Task: estimate the r2SCAN+rVV10 result for K$_{2}$PtSe$_{2}$ in #71.
Answer: lowest Γ-point optical vibrational wavenumber 64 cm⁻¹ and max. Gamma-point phonon frequency (incl. LO/TO splitting) 233 cm⁻¹

Task: estimate the r²SCAN result for SrGeO3 in Pm-3m.
Answer: electronic contribution to the dielectric constant 4.28, lowest Γ-point optical vibrational wavenumber 181 cm⁻¹, max. Gamma-point phonon frequency (incl. LO/TO splitting) 745 cm⁻¹ and mean polar phonon frequency 250 cm⁻¹

Q: What does r²SCAN give for ZnAu$_{2}$Br$_{4}$ in #46?
A: The calculated E$_{gap}$ is 2.82 eV.

Q: What does r²SCAN give for Ni$_{2}$PtIn$_{5}$ in #166?
A: The volume per atom is 19.2 Å3/atom.

Q: What does HSE06 give for MgZrF6 in R-3?
A: The calculated E$_{gap}$ is 9.25 eV.

Task: estimate the r2SCAN, static, by perturbation theory result for RbBiTeS in R3m.
Answer: powder average of the second-order non-linear coefficient d at zero frequency 36.81 pm/V and largest zero-frequency second-harmonic coefficient d for co-polarized fields 53.77 pm/V

Task: estimate the r2SCAN, from the optical spectrum result for Hg₈PtSr in P4/mmm, no. 123.
Answer: conduction-electron plasma energy 5.42 eV

Task: estimate the r²SCAN result for Ba2PbO3 in C2.
Answer: volume per atom 20.7 Å3/atom

In the lab, NaAlSi2O6 (C2/c) shows a thermal conductivity of 6.661 W/(m K) (jadeite).
Q: What does Boltzmann equation in r2SCAN give for jadeite (NaAlSi$_{2}$O$_{6}$)?
A: The r2SCAN BTE coherent share of κ$_{lat}$ at room temperature is 7 %, the directionally averaged lattice contribution to the thermal conductivity at room temperature (DFT, r2SCAN) is 8.89 W m-1 K-1, the max/min LTC anisotropy at room temperature (DFT-r2SCAN + BTE) is 1.48, the 300 K lattice thermal conductivity (LTC) in the lowest-κ direction from r2SCAN Boltzmann transport calculations is 7.54 W m-1 K-1 and the mean fractional phonon linewidth at room temperature from r²SCAN Boltzmann transport calculations is 1.4 %.

Task: estimate the r2SCAN+rVV10 result for Ca$_{2}$SnI$_{6}$ in #148.
Answer: volume per atom 40.5 Å3/atom

Task: estimate the r2SCAN+rVV10 result for Cs$_{2}$SiH$_{2}$Cl$_{4}$ in #139.
Answer: volume per atom 28.0 Å3/atom

Task: estimate the r²SCAN result for BiScO$_{4}$ in #65.
Answer: volume per atom 12.9 Å3/atom

Q: What does r²SCAN give for LiCaCu2Sb2 in P-3m1?
A: The formation energy from the elements is -0.55 eV per atom.

Q: What does isotropic Eliashberg theory in PBEsol give for La$_{2}$In$_{2}$I in #194?
A: The superconducting T$_{c}$ within the isotropic approximation to Eliashberg theory is 0.0 K.

Task: estimate the r2SCAN+rVV10 result for 1T-tantalum(IV) sulfide.
Answer: transport spin polarization (negative if minority spins dominate) 0.0 %, rms group velocity of electrons at the Fermi energy 5.87 10⁵ m/s, minimum plasma frequency over all directions 1.83 eV, ρ × λ 13.5 10⁻¹⁶ Ω m², resistivity × electron MFP, best axis 9.5 10⁻¹⁶ Ω m² and ρ × λ (worst-case axis) 82.0 10⁻¹⁶ Ω m²

Task: estimate the r²SCAN result for Li$_{3}$HgCd$_{2}$Sb$_{3}$ in #119.
Answer: volume per atom 24.9 Å3/atom